At the r2SCAN meta-GGA level, the (0001) surface of Cu2O3 in R-3c (ending in Cu over 3 O) shows a filled surface states above valence top of 0.25 eV, an empty surface states below conduction bottom of 0.22 eV and a tensile surface stress averaged over directions of -1.1 N/m.
At the r2SCAN meta-GGA level, a (100)-oriented Gd<sub>2</sub>GeO<sub>5</sub> surface in Pnma, orthorhombic (Ge-terminated, with O, half a plane of O, half a plane of O and Gd beneath) shows a filled surface states above valence top of 0.34 eV, an empty surface states below conduction bottom of 2.31 eV and a tensile surface stress averaged over directions of 1.7 N/m.
At the r²SCAN+rVV10 level, a (101)-oriented AgC<sub>5</sub>O<sub>3</sub>NH<sub>4</sub>S surface in C2, monoclinic (O-terminated, with H beneath) shows a filled surface states above valence top of 0.43 eV, an empty surface states below conduction bottom of 0.18 eV and a tensile surface stress averaged over directions of 0.1 N/m.
According to r2SCAN meta-GGA, a (10-2)-oriented CsCN<sub>5</sub> surface in P2<sub>1</sub>/c, monoclinic (terminated by half a plane of N, with N beneath) has a filled surface states above valence top of 1.59 eV and a tensile surface stress averaged over directions of 0.3 N/m.
According to r²SCAN+U, a (01-12)-oriented Cr<sub>2</sub>O<sub>3</sub> surface in R-3c, rhombohedral (O-terminated, with Cr beneath) has a filled surface states above valence top of 0.40 eV, an empty surface states below conduction bottom of 0.61 eV and a tensile surface stress averaged over directions of 0.3 N/m.
According to r2SCAN meta-GGA, a (10-10)-oriented SrAs<sub>2</sub>O<sub>6</sub> surface in P-31m, trigonal (terminated by half a plane of SrO<sub>2</sub>, with As beneath) has a filled surface states above valence top of 0.62 eV and a tensile surface stress averaged over directions of 0.2 N/m.
According to r2SCAN meta-GGA, a (71-1)-oriented SnGa<sub>4</sub>O<sub>8</sub> surface in C2/m, monoclinic (SnGa4O8-terminated, with SnGa4O8 beneath) has a filled surface states above valence top of 0.98 eV and a tensile surface stress averaged over directions of -0.8 N/m.
At the r2SCAN meta-GGA level, a (001)-oriented AlGa<sub>3</sub>O<sub>6</sub> surface in P-1, triclinic (terminated by 2 O, with GaAl beneath) shows a filled surface states above valence top of 1.29 eV and a tensile surface stress averaged over directions of -0.7 N/m.
At the r2SCAN meta-GGA level, a (112)-oriented Cu<sub>2</sub>BiAgF<sub>8</sub> surface in I422, tetragonal (F-terminated, with F, F, F and AgBiCu<sub>2</sub> beneath) shows a filled surface states above valence top of 0.13 eV, an empty surface states below conduction bottom of 0.36 eV and a tensile surface stress averaged over directions of 1.3 N/m.
According to r2SCAN meta-GGA, a (10-10)-oriented PtBaF<sub>6</sub> surface in R-3m, rhombohedral (F-terminated, with 2 F and BaPt beneath) has a filled surface states above valence top of 0.44 eV and a tensile surface stress averaged over directions of 0.6 N/m.
At the r2SCAN meta-GGA level, a (10-1)-oriented monoclinic double perovskite MoCaSr<sub>2</sub>O<sub>6</sub> surface (O-terminated, with O and O beneath) shows a filled surface states above valence top of 1.02 eV and a tensile surface stress averaged over directions of 1.3 N/m.
At the r²SCAN+rVV10 level, the (210) surface of Rb3BiSe3 in P213 (ending in Bi over Rb) shows a filled surface states above valence top of 0.82 eV, an empty surface states below conduction bottom of 0.46 eV and a tensile surface stress averaged over directions of 0.1 N/m.
At the r²SCAN+U level, the (01-15) surface of BaNi2(PO4)2 in R-3 (ending in O over O) shows a filled surface states above valence top of 0.64 eV, an empty surface states below conduction bottom of 1.10 eV and a tensile surface stress averaged over directions of 0.8 N/m.
At the r2SCAN meta-GGA level, a (001)-oriented SrGe<sub>2</sub>B<sub>2</sub>O<sub>8</sub> surface in Pnma, orthorhombic (Ge<sub>2</sub>O<sub>2</sub>-terminated, with O beneath) shows a filled surface states above valence top of 0.65 eV and a tensile surface stress averaged over directions of 1.0 N/m.
At the r2SCAN meta-GGA level, the (001) surface of Rb2Gd4Cu4S9 in C2/m (ending in Cu over S) shows a filled surface states above valence top of 0.34 eV and a tensile surface stress averaged over directions of 1.0 N/m.
According to r2SCAN meta-GGA, a (101)-oriented Ga<sub>2</sub>MgGeN<sub>4</sub> surface in I-42m, tetragonal (terminated by half a plane of Mg, with N beneath) has a filled surface states above valence top of 0.71 eV, an empty surface states below conduction bottom of 0.58 eV and a tensile surface stress averaged over directions of 1.0 N/m.
According to r2SCAN meta-GGA, a (001)-oriented delta′-SrSiO<sub>3</sub> surface (O-terminated, with SrO beneath) has a filled surface states above valence top of 0.77 eV, an empty surface states below conduction bottom of 0.32 eV and a tensile surface stress averaged over directions of 1.0 N/m.
According to r2SCAN meta-GGA, a (10-2)-oriented Rb<sub>2</sub>LiLaB<sub>2</sub>O<sub>6</sub> surface in P2<sub>1</sub>/c, monoclinic (Li-terminated, with O beneath) has a filled surface states above valence top of 0.47 eV, an empty surface states below conduction bottom of 0.68 eV and a tensile surface stress averaged over directions of -0.3 N/m.
At the r2SCAN meta-GGA level, a (001)-oriented NdNaO<sub>2</sub> surface in I4<sub>1</sub>/amd, tetragonal (O-terminated, with NaNd beneath) (remark: 4f levels left out) shows a filled surface states above valence top of 0.59 eV, an empty surface states below conduction bottom of 0.61 eV and a tensile surface stress averaged over directions of 1.2 N/m.
At the r²SCAN+rVV10 level, a (10-2)-oriented C<sub>14</sub>H<sub>20</sub>CoCuN<sub>4</sub>O<sub>12</sub> surface in P-1, triclinic (terminated by half a plane of H<sub>2</sub>O<sub>2</sub>, with H beneath) shows a filled surface states above valence top of 0.31 eV and a tensile surface stress averaged over directions of 0.2 N/m.
According to r2SCAN meta-GGA, a (120)-oriented GaNa<sub>3</sub>B<sub>4</sub>O<sub>9</sub> surface in P2<sub>1</sub>/m, monoclinic (O-terminated, with O, Na and B beneath) has a filled surface states above valence top of 1.65 eV, an empty surface states below conduction bottom of 0.47 eV and a tensile surface stress averaged over directions of -0.4 N/m.
At the r²SCAN+U level, a (10-1)-oriented tavorite-type FeSO<sub>4</sub>F surface in C2/c, monoclinic (O-terminated, with FeSO<sub>2</sub>F beneath) shows a filled surface states above valence top of 0.52 eV and a tensile surface stress averaged over directions of 0.7 N/m.
According to r2SCAN meta-GGA, the (100) surface of titanite (TiCaSiO<sub>5</sub>) in C2/c, monoclinic (O-terminated, with O and CaTiSiO beneath) has a filled surface states above valence top of 0.49 eV and a tensile surface stress averaged over directions of 2.5 N/m.
According to r²SCAN+rVV10, a (100)-oriented BiMgBa<sub>2</sub>Sb surface in Cmc2<sub>1</sub>, orthorhombic (BiMgBa2Sb-terminated, with BiMgBa2Sb beneath) has a filled surface states above valence top of 0.16 eV and a tensile surface stress averaged over directions of 0.0 N/m.